Computed values

* m-HfO2, vacancy-Sc pair (V_O–Sc_Hf), at the O site with 3 Hf neighbors (average distance 2.08 Å), spin moment 1 μB in the +2 charge state and 0 μB in the +1 charge state: HISS (remark: from an extrapolated curve; such values missed their lab check) relaxation energy in charge state +2, from the equilibrium geometry of charge state +1 1.43 eV, Huang–Rhys S of the final charge state +2 after a vertical transition at the geometry of charge state +1 42
* HfZrO4 in Pc, Sb on Hf's site, net spin 0 μB at charge -3 and 1 μB at charge -4, in a metastable form at charge -4: HSE06 hybrid DFT (remark: one charge is never the lowest (negative U); the same atoms are lower as another defect; such values missed their lab check) relaxation energy in charge state -3, from the equilibrium geometry of charge state -4 1.52 eV, Huang–Rhys S of the final charge state -3 after a vertical transition at the geometry of charge state -4 50, ħΩ (charge -3, -3/-4 configuration coordinate) 26 meV, ħΩ (charge -4, -3/-4 configuration coordinate) 25 meV
* quartz (SiO2) in #154, Cu-B pair (Cu_i–B_Si), net spin moment: 1 μB for charge -1, 0 μB for charge -2, metastable defect configuration for charge -1: HISS (remark: it has rearranged away from the named sites; one charge is never the lowest (negative U); such values missed their lab check) relaxation energy in charge state -1, from the equilibrium geometry of charge state -2 1.19 eV, Huang–Rhys S of the final charge state -1 after a vertical transition at the geometry of charge state -2 44, ħΩ (charge -1, -1/-2 configuration coordinate) 21 meV, relaxation energy in charge state -2, from the equilibrium geometry of charge state -1 1.19 eV, Huang–Rhys S of the final charge state -2 after a vertical transition at the geometry of charge state -1 43, ħΩ (charge -2, -1/-2 configuration coordinate) 21 meV
* InP, Cu substitutional on In (Cu_In), total spin moment of 2 μB in the 0 charge state and 1 μB in the -1 charge state: r2SCAN meta-GGA (remark: such values missed their lab check) relaxation energy in charge state 0, from the equilibrium geometry of charge state -1 0.06 eV, Huang–Rhys S of the final charge state 0 after a vertical transition at the geometry of charge state -1 3.9, ħΩ (charge 0, 0/-1 configuration coordinate) 11 meV, relaxation energy in charge state -1, from the equilibrium geometry of charge state 0 0.07 eV, Huang–Rhys S of the final charge state -1 after a vertical transition at the geometry of charge state 0 4.3, ħΩ (charge -1, 0/-1 configuration coordinate) 12 meV
* alpha-Al2O3, vacancy-vacancy pair (V_O–V_O), total spin moment of 0 μB in the +2 charge state and 1 μB in the +1 charge state: r2SCAN meta-GGA (remark: such values missed their lab check) relaxation energy in charge state +2, from the equilibrium geometry of charge state +1 1.11 eV, Huang–Rhys S of the final charge state +2 after a vertical transition at the geometry of charge state +1 17, ħΩ (charge +2, +2/+1 configuration coordinate) 55 meV, relaxation energy in charge state +1, from the equilibrium geometry of charge state +2 1.11 eV, Huang–Rhys S of the final charge state +1 after a vertical transition at the geometry of charge state +2 17, ħΩ (charge +1, +2/+1 configuration coordinate) 55 meV
* diamond cubic Si in Fd-3m, Al on Si's site next to interstitial Fe, net spin 4 μB at charge +1 and 3 μB at charge 0: HISS (remark: such values missed their lab check) relaxation energy in charge state +1, from the equilibrium geometry of charge state 0 0.10 eV, Huang–Rhys S of the final charge state +1 after a vertical transition at the geometry of charge state 0 5.4, ħΩ (charge +1, +1/0 configuration coordinate) 19 meV, relaxation energy in charge state 0, from the equilibrium geometry of charge state +1 0.11 eV, Huang–Rhys S of the final charge state 0 after a vertical transition at the geometry of charge state +1 5.7, ħΩ (charge 0, +1/0 configuration coordinate) 19 meV
* MgO in Fm-3m, Nb on Mg's site, net spin 1 μB at charge +2 and 2 μB at charge +1: r2SCAN meta-GGA (remark: such values missed their lab check) relaxation energy in charge state +2, from the equilibrium geometry of charge state +1 1.19 eV, Huang–Rhys S of the final charge state +2 after a vertical transition at the geometry of charge state +1 14, ħΩ (charge +2, +2/+1 configuration coordinate) 79 meV, relaxation energy in charge state +1, from the equilibrium geometry of charge state +2 1.25 eV, Huang–Rhys S of the final charge state +1 after a vertical transition at the geometry of charge state +2 15, ħΩ (charge +1, +2/+1 configuration coordinate) 77 meV
* zincblende ZnS in #216, N substitutional on S (N_S), total spin moment of 0 μB in the +1 charge state and 1 μB in the 0 charge state: DD-r2SCAN (remark: it has rearranged away from the named sites; such values missed their lab check) relaxation energy in charge state 0, from the equilibrium geometry of charge state +1 3.52 eV
* hexagonal La2O3 in P-3m1, interstitial O, net spin 0 μB at charge 0 and 1 μB at charge -1, in a metastable form at charge -1: r2SCAN meta-GGA (remark: one charge is never the lowest (negative U); depends on the cell's size; such values missed their lab check) relaxation energy in charge state 0, from the equilibrium geometry of charge state -1 0.87 eV, Huang–Rhys S of the final charge state 0 after a vertical transition at the geometry of charge state -1 25, ħΩ (charge 0, 0/-1 configuration coordinate) 29 meV, ħΩ (charge -1, 0/-1 configuration coordinate) 25 meV
* AlN, vacancy-Mg pair (V_Al–Mg_Al), total spin moment of 2 μB in the -2 charge state and 1 μB in the -3 charge state: HSE06 hybrid DFT (remark: the pair isn't bound at some charges; such values missed their lab check) relaxation energy in charge state -2, from the equilibrium geometry of charge state -3 0.68 eV, Huang–Rhys S of the final charge state -2 after a vertical transition at the geometry of charge state -3 11, ħΩ (charge -2, -2/-3 configuration coordinate) 55 meV, relaxation energy in charge state -3, from the equilibrium geometry of charge state -2 0.79 eV, Huang–Rhys S of the final charge state -3 after a vertical transition at the geometry of charge state -2 12, ħΩ (charge -3, -2/-3 configuration coordinate) 60 meV
* monoclinic Ga2O3, H-N pair (H_i–N_O), O site, CN = 3 (Ga), d_avg = 1.87 Å, M = 1 μB (q = +1), 0 μB (q = 0), metastable at q = +1: DD-r2SCAN (remark: one charge is never the lowest (negative U); from an extrapolated curve; such values missed their lab check) relaxation energy in charge state +1, from the equilibrium geometry of charge state 0 1.29 eV, Huang–Rhys S of the final charge state +1 after a vertical transition at the geometry of charge state 0 37
* β-Si3N4, vacancy-C pair (V_N–C_N), N sites with 3 Si ligands, mean bond length 1.73 Å, and 3 Si ligands, mean bond length 1.74 Å, net spin moment 1 μB when the charge is -1 and 0 μB when it is -2, metastable geometry at charge -2: DD-r2SCAN (remark: the pair isn't bound at some charges; such values missed their lab check) relaxation energy in charge state -1, from the equilibrium geometry of charge state -2 1.20 eV, Huang–Rhys S of the final charge state -1 after a vertical transition at the geometry of charge state -2 29, ħΩ (charge -1, -1/-2 configuration coordinate) 37 meV, relaxation energy in charge state -2, from the equilibrium geometry of charge state -1 1.17 eV, Huang–Rhys S of the final charge state -2 after a vertical transition at the geometry of charge state -1 25, ħΩ (charge -2, -1/-2 configuration coordinate) 41 meV
* rutile GeO2 in #136, Ni substitutional on Ge (Ni_Ge), total spin moment of 1 μB in the -1 charge state and 2 μB in the -2 charge state: r2SCAN meta-GGA (remark: such values missed their lab check) relaxation energy in charge state -1, from the equilibrium geometry of charge state -2 0.89 eV, Huang–Rhys S of the final charge state -1 after a vertical transition at the geometry of charge state -2 12, ħΩ (charge -1, -1/-2 configuration coordinate) 65 meV, relaxation energy in charge state -2, from the equilibrium geometry of charge state -1 0.94 eV, Huang–Rhys S of the final charge state -2 after a vertical transition at the geometry of charge state -1 13, ħΩ (charge -2, -1/-2 configuration coordinate) 65 meV
* anatase (TiO2), Fe substitutional on Ti (Fe_Ti), total spin moment of 5 μB in the -1 charge state and 4 μB in the -2 charge state: DD-r2SCAN (remark: such values missed their lab check) relaxation energy in charge state -1, from the equilibrium geometry of charge state -2 0.65 eV, Huang–Rhys S of the final charge state -1 after a vertical transition at the geometry of charge state -2 8.4, ħΩ (charge -1, -1/-2 configuration coordinate) 68 meV, ħΩ (charge -2, -1/-2 configuration coordinate) 57 meV
* rutile SnO2, Rh substitutional on Sn (Rh_Sn), total spin moment of 1 μB in the 0 charge state and 0 μB in the -1 charge state: DD-r2SCAN (remark: such values missed their lab check) relaxation energy in charge state 0, from the equilibrium geometry of charge state -1 0.72 eV, Huang–Rhys S of the final charge state 0 after a vertical transition at the geometry of charge state -1 11, ħΩ (charge 0, 0/-1 configuration coordinate) 61 meV, relaxation energy in charge state -1, from the equilibrium geometry of charge state 0 0.73 eV, Huang–Rhys S of the final charge state -1 after a vertical transition at the geometry of charge state 0 11, ħΩ (charge -1, 0/-1 configuration coordinate) 62 meV